At the ωB97M-V//ωB97X-D3(BJ) level, the gas-phase reaction Ru(C2H5)Cp(CO) + Si(OH)(OSiH3)3 → RuH(OSi(OSiH3)3)(C2H5)Cp(CO) (second reactant: a molecular model of a lone silanol; surface modeled: silica) shows a Eckart tunneling factor at the highest transition state (100 °C) of 2.5, a Eckart tunneling factor at the highest transition state (200 °C) of 1.8, a Eckart tunneling factor at the highest transition state (300 °C) of 1.5 and a Eckart tunneling factor at the highest transition state (400 °C) of 1.3.
At the ωB97M-V//ωB97X-D3(BJ) level, the vapor-phase conversion of In(CH3)3 and SiH2Cl2 into InH(CH3)2 and SiHCl2CH3 by exchange of ligands shows a Eckart tunneling factor at the highest transition state (100 °C) of 1, a Eckart tunneling factor at the highest transition state (200 °C) of 1, a Eckart tunneling factor at the highest transition state (300 °C) of 1 and a Eckart tunneling factor at the highest transition state (400 °C) of 1.